DFT results

Q: What does PBE give for MnSe (F-43m) (spins alternating (001) planes) (remark: doubtful: it includes the strain energy of another functional's geometry)?
A: The energy relative to the FM-initialized state is -298.3 meV per Mn atom.

Q: What does AM05 give for GaMn₂Si (No. 31) (AFM, alternating (100) planes) (remark: doubtful: it includes the strain energy of another functional's geometry)?
A: The energy relative to the FM-initialized state is 22.14 meV per Mn atom.